When MgCdZnMnTi4O12 (P1) is calculated with r2SCAN+U, the bulk modulus is 176 GPa.